Calculated properties

HfCl4 adsorbed on a full inhibitor layer of acetic acid (bound by AcOH + OH* → C2H3O2* + H2O; 3.4 per nm²), less one molecule per cell, on a-SiO<sub>2</sub> (4.1 OH/nm²) (in-plane cell area 1.45 nm²) was studied in transition-state theory on r2SCAN+rVV10 (remark: not checked against measurements; one patch of a glass that a learned potential made; the slab has a lower form; with estimated vibrations), where its Arrhenius activation energy for molecular desorption (250 °C) equals 1.26 eV, its log10(ν<sub>des</sub> / s⁻¹) for desorption of the intact molecule at 250 °C equals 17.7, its log10(k<sub>des</sub>/s⁻¹) for molecular desorption at 150 °C equals 2.7, its log10(k<sub>des</sub>/s⁻¹) for molecular desorption at 250 °C equals 5.5 and its log10(k<sub>des</sub>/s⁻¹) for molecular desorption at 350 °C equals 7.5. Within transition-state theory on optB88-vdW//r2SCAN+rVV10, the reaction [C2H6N]* + MoCl5 → Cl* + [C2H6N]MoCl4* at a full inhibitor layer of (dimethylamino)trimethylsilane (bound by SiMe3(NMe2) → SiC3H9* + C2H6N*; 0.8 per nm²) on bare a-HfO<sub>2</sub> (in-plane cell area 1.19 nm², pressure of the gas 10 Pa) (remark: not checked against measurements; from a constrained structure, not a true saddle; one patch of a glass that a learned potential made; the true top may be higher; with estimated vibrations) is found to have an Arrhenius activation energy at 400 °C, relative to the adsorbed state of 1.88 eV, a log10[k(400 °C)/s⁻¹] for the adsorbed precursor state reacting of -0.8, a log10 of the backward rate constant (s⁻¹) at 400 °C of -2.2 and a log10 of the probability of reaction per gas-surface collision at 400 °C of 0.0.